{"formula": "cubic Mg₃N₂", "case": "Ru-for-Mg substitution (RuMg), 1 of 24 replaced", "xc": "r²SCAN+D3(BJ)", "energy of substitution [eV]": 4.76}
{"formula": "tetragonal Zr₄IrGa", "sg": "I422", "case": "(1 0 0) facet, 16.5 Å slab", "xc": "optB88-vdW", "mean density of states in a window of roughly ±0.2 eV centred on EF [states/eV per atom]": 1.054}
{"formula": "Ba4Pb2Bi5", "sg": "P2/m", "xc": "DFT-PBEsol", "formation energy per atom [eV/atom]": -0.67}
{"formula": "Ti10Sn7", "sg": "P-31m", "case": "(10-10) surface, 14.1 Å film", "xc": "DFT-r2SCAN", "average nearest-neighbor distance [Å]": 2.771, "slab thickness between the outermost nuclei [Å]": 12.78, "closest atom–atom distance [Å]": 2.715}
{"formula": "tetragonal Ba₂GaBi₅", "sg": "I4mm", "case": "Al-for-Ga substitution (AlGa), 1 of 4 replaced", "xc": "DFT-PBEsol", "unit-cell parameter a [Å]": 6.984, "lattice parameter c [Å]": 10.53, "mean dopant–neighbour distance over the 4 closest atoms [Å]": 2.989, "ΔV/V (per-atom volumes) [%]": 0.417}
{"formula": "tetragonal Rb₂KMnF₆", "sg": "I4/m", "case": "neutral vacant Rb site (VRb), 30 atoms per supercell", "xc": "DFT (LDA)", "net spin magnetisation per cell [Bohr magnetons]": 11, "maximum atom-resolved spin moment [Bohr magnetons]": 3.805}
{"formula": "tetragonal MgPt₂Al", "sg": "I4/mmm", "case": "(1 0 0) facet, 8.2 Å slab", "xc": "HSE03+SOC", "E_vac − EF [eV]": 4.49}
{"formula": "Ni3Sn-type UPt₃", "case": "(0001) facet, 9.9 Å slab", "xc": "DFT-r2SCAN", "remark": "doubtful", "E_vac − EF [eV]": 4.51}
{"formula": "tetragonal HfNbIn", "sg": "I4mm", "case": "neutral Nb antisite on the In site (NbIn), 27 atoms per supercell", "xc": "mTASK", "mean density of states in a window of roughly ±0.4 eV centred on EF [states/eV per atom]": 0.715}
{"formula": "Cd26FeS27", "sg": "Fm-3m", "xc": "r²SCAN+rVV10", "remark": "doubtful: the moment doesn't fit the electron count, so bands are partly filled on this k-mesh", "calculated widest gap in the density of states around EF [eV]": 0.737, "calculated gap between the highest occupied and lowest unoccupied levels [eV]": 0.000}
{"formula": "tetragonal VMo₄Ge₃", "sg": "I4/mcm", "case": "(1 0 1) facet, 10.9 Å slab", "xc": "DFT-PBEsol", "E_vac − EF [eV]": 4.41}
{"formula": "hexagonal SnMoTe₄", "sg": "P6̄m2", "case": "neutral vacant Sn site (VSn), 24 atoms per supercell", "xc": "DFT-HSE06", "mean density of states in a window of roughly ±0.4 eV centred on EF [states/eV per atom]": 0.274}
{"formula": "Mg2Cd2S3Se", "sg": "Cm", "case": "(010) surface, 4.1 Å film", "xc": "DFT-r2SCAN", "ionization potential [eV]": 6.53}
{"formula": "monoclinic InGaAl₃P₅", "sg": "Cm", "case": "neutral vacant P site (VP) (site 3 of 5), 30 atoms per supercell", "xc": "DFT-r2SCAN", "mean outward relaxation of the nearest neighbours around the defect [Å]": -0.159, "maximum displacement of a host atom from its unrelaxed position [Å]": 0.338}
{"formula": "tetragonal Ga₃Bi", "sg": "P4mm", "case": "In-for-Bi substitution (InBi), 1 of 8 replaced", "xc": "PET-OMat-S (machine-learned potential)", "remark": "doubtful: it relaxed to a cell whose proportions differ from the given one's by over 8%", "energy of substitution [eV]": -0.11}
{"formula": "Ba₂AuP", "case": "(110)-cut slab, thickness t ≈ 8 Å (ordered-cell indices), As substitution at the outermost P sites", "xc": "PBEsol+D3", "ionization potential [eV]": 3.02}
{"formula": "orthorhombic IrGa₂O₆", "sg": "Pnnm", "case": "(0 0 1) facet, 12.5 Å slab", "xc": "DFT-r2SCAN", "mean density of states in a window of roughly ±0.2 eV centred on EF [states/eV per atom]": 0.463}
{"formula": "Ca2MgCu2", "sg": "P-3m1", "case": "neutral H interstitial, 30-atom cell", "xc": "DFT-r2SCAN", "maximum displacement of a host atom from its unrelaxed position [Å]": 0.150}
{"formula": "PrFe4As12", "sg": "Im-3", "case": "neutral As-on-Fe antisite, 34-atom cell", "xc": "DFT-PBEsol", "remark": "doubtful", "net spin magnetisation per cell [Bohr magnetons]": 4.604, "maximum atom-resolved spin moment [Bohr magnetons]": 2.111}
{"formula": "rhombohedral Sc₄C₂F", "sg": "R3̄m", "case": "(112̄0) facet, 8.2 Å slab", "xc": "HISS", "E_vac − EF [eV]": 3.09}
{"formula": "tetragonal NiRh₂S₄", "sg": "I4₁/amd", "case": "Bi-for-Ni substitution (BiNi), 1 of 4 replaced", "xc": "DFT-r2SCAN", "energy of substitution [eV]": 1.84}
{"formula": "CoNi₂Al₂", "case": "(001)-cut slab, thickness t ≈ 7 Å (ordered-cell indices), Cu substitution at the outermost Ni sites", "xc": "DFT-PBEsol", "average nearest-neighbor distance [Å]": 2.478, "height difference Δz between the highest and lowest atoms [Å]": 6.010, "distance from a substituted site to the nearest host atom in the film [Å]": 2.513}
{"formula": "trigonal La₂Cu₃Ga₆", "sg": "P31m", "case": "neutral Cu antisite on the Ga site (CuGa) (3-fold site), 33 atoms per supercell", "xc": "DFT-r2SCAN", "mean outward relaxation of the nearest neighbours around the defect [Å]": 0.042, "maximum displacement of a host atom from its unrelaxed position [Å]": 0.070}
{"formula": "orthorhombic MgCdO₂", "sg": "Pmmn", "xc": "HSEsol", "calculated band-gap energy [eV]": 2.46}